Computed values

RbSnInBr4Cl2 [C2] was studied in vdW-DF-cx, where its formation energy equals -1.42 eV/atom. Within SevenNet-0+D3(BJ) (machine-learned potential), LaYNb2O8 [I-4] is found to have a formation energy of -3.16 eV/atom. Within MACE-MPA-0 (machine-learned potential), W2CSi [Pmn2_1] is found to have a formation energy of 0.06 eV/atom. Within SCAN, Pd9AlSn2 [P-3m1] (remark: doubtful: it includes the strain energy of another functional's geometry) is found to have a formation energy of -0.53 eV/atom. Rb2HgBi [Cmcm] was studied in MACE-MPA-0 (machine-learned potential) (remark: doubtful: it relaxed to a cell whose proportions differ from the given one's by over 8%), where its formation energy equals -0.28 eV/atom. PbGeAs2 [I-42d] was studied in r²SCAN, where its formation energy equals 0.05 eV/atom. LiCuGa2Se4 [I-4] was studied in rMS-RPBEl (remark: doubtful: it includes the strain energy of another functional's geometry), where its formation energy equals -0.63 eV/atom. Within HSE, RbAgH2I4 [I222] is found to have a formation energy of -0.57 eV/atom. Bi7Sb [R3m] was studied in MACE-MPA-0 (machine-learned potential), where its formation energy equals 0.00 eV/atom. Within GGA-PBEsol, BaSn2Ge2 [I4/mmm] is found to have a formation energy of -0.33 eV/atom. Within GGA-PBEsol, Y2ScCu2AgO6 [C2] is found to have a formation energy of -2.36 eV/atom. Within r²SCAN, AgICl6 [Fm-3m] is found to have a formation energy of -0.29 eV/atom. ZnSnAsSb [I2_12_12_1] was studied in PET-OMAD-S (machine-learned potential), where its formation energy equals -0.07 eV/atom. BaFe2C2 [I4/mmm] was studied in r²SCAN, where its formation energy equals 0.06 eV/atom. Within MS2, PdGaO2 [P63/mmc] (remark: doubtful: it includes the strain energy of another functional's geometry) is found to have a formation energy of -1.28 eV/atom. Within LAK, YRh2B2 [Fddd] (remark: doubtful: it includes the strain energy of another functional's geometry) is found to have a formation energy of -0.68 eV/atom. Within PET-OMat-S (machine-learned potential), Pb3SSe2 [C2/c] is found to have a formation energy of -0.56 eV/atom. In4GaAl3Sb8 [P-4m2] was studied in BLYP, where its formation energy equals -0.28 eV/atom. SrTiN2 [R-3m] was studied in GGA-PBEsol, where its formation energy equals -1.25 eV/atom. Within HSE, BaPbC4N4S4 [C2] is found to have a formation energy of -0.19 eV/atom. Within HSE, CoNiFe [Imm2] is found to have a formation energy of -0.14 eV/atom. Within LAK, BaLaZn2Ga2 [P-3m1] is found to have a formation energy of -0.53 eV/atom. Within vdW-DF2, SrPbS2 [R-3m] is found to have a formation energy of -1.61 eV/atom. Within DFT-LDA, Nb2CoAl8 [P4/mmm] is found to have a formation energy of -0.35 eV/atom. Within r²SCAN, Pt5InGe [P4/mmm] is found to have a formation energy of -0.45 eV/atom. Within PET-OMAD-S (machine-learned potential), Cd3HgS2Te2 [R3m] is found to have a formation energy of -0.39 eV/atom. YPdAu4 [F-43m] was studied in GGA-PBEsol, where its formation energy equals -0.48 eV/atom. Within r2SCAN-L, Hf2InN [R-3m] is found to have a formation energy of -1.05 eV/atom. In2Ga3BP6 [Pmm2] was studied in vdW-DF2, where its formation energy equals -0.17 eV/atom. Within r2SCAN+rVV10, Sr4Br3ClI4 [P1] is found to have a formation energy of -2.42 eV/atom. Within PET-OMat-S+D3(BJ) (machine-learned potential), InAl2P2As [Imm2] is found to have a formation energy of -0.40 eV/atom. Cd2BeZnS2Se2 [Pm] was studied in r2SCAN+D3(BJ)-ATM (remark: doubtful: it includes the strain energy of another functional's geometry), where its formation energy equals -0.86 eV/atom.